MnGaAlTe3Se (P2) / r²SCAN+rVV10 / maximum local magnetic moment 4.35 Bohr magnetons / magnetisation μ_0M 0.00 T / magnetic energy difference ΔE = E_other − E_FM (lowest-energy other order) -8 meV per magnetic atom